Calculated properties

[r²SCAN on r²SCAN+rVV10 geometries] bare monoclinic HfO2(001), F atom (bonded to 2 Hf of the surface) of reacted BF3 (split into BF2 (on Hf and O) and F (on Hf)), coverage 0.95 per nm² (remark: the surface is metastable, as it has a lower form; other products may be lower): net Bader charge of the fluorine atom in the ground state = -0.74 e, q_Bader(F) with the core hole (hole charge included) = 0.00 e, ΔN_Bader of the adsorbate (core-hole state minus ground state, overestimates charge transfer) = 0.24
[r²SCAN on r²SCAN+rVV10 geometries] pristine (001) facet of C54-type TiSi2, F atom (in CF; bonded to C) of reacted CF2 (split into CF (on Si and Ti) and F (on Ti)), surface concentration Γ = 0.64 nm⁻² (remark: the thin slab distorts; the surface is metastable, as it has a lower form; other products may be lower): net Bader charge of the fluorine atom in the ground state = -0.66 e, q_Bader(F) with the core hole (hole charge included) = 0.00 e, ΔN_Bader of the adsorbate (core-hole state minus ground state, overestimates charge transfer) = 0.67
[r²SCAN on r²SCAN+rVV10 geometries] β-Si3N4 (0001) surface without adsorbates, F atom (bonded to Si of the surface; one of 2 alike) of reacted F2 (split into 2 × F (on Si)), surface concentration Γ = 0.67 nm⁻² (remark: the surface is metastable, as it has a lower form; other products may be lower): net Bader charge of the fluorine atom in the ground state = -0.84 e, q_Bader(F) with the core hole (hole charge included) = -0.02 e, ΔN_Bader of the adsorbate (core-hole state minus ground state, overestimates charge transfer) = 0.18, range (max − min) of F 1s shifts over like atoms in the initial-state approximation = 0.10 eV